Simulation summary

* CrVO4-type InO4V (011), 2 O termination above 2 O and V, from the bulk band edges: HSE06 electron affinity 4.4 eV
* BPt2 (010) (Pnnm), Pt termination above B: r2SCAN tensile surface stress averaged over directions 2.1 N/m
* C2H4LiO5P (021) (P2_1/c), half a layer of H termination above LiO: r2SCAN+rVV10 filled surface states above valence top 0.20 eV, empty surface states below conduction bottom 0.17 eV, tensile surface stress averaged over directions 0.1 N/m
* Cu2SiTe3 (11-1) (Cc), 2 Cu termination above Te, from the bulk band edges: r2SCAN+rVV10 electron affinity 4.3 eV
* delafossite CuO2Y (R-3m), Y vacancy (V_Y): r2SCAN with HSE06 band edges (remark: further charges may be stable) emission width at 300 K (electron capture at charge -2) 0.50 eV
* CeSe3Yb (011) (Cmcm), Se termination above Se, Se and Ce2Yb2: r2SCAN+rVV10 tensile surface stress averaged over directions 1.1 N/m
* BaLa2Te4 (Pnma), neutral La vacancy (V_La), 4c site (0.44, 0.25, 0.89), under La-rich conditions: r2SCAN+rVV10 unrelaxed formation energy 7.33 eV, change of net moment 1 μB
* InLa2 (10-10) (P-6m2), half a layer of La termination above LaIn: r2SCAN work function 2.7 eV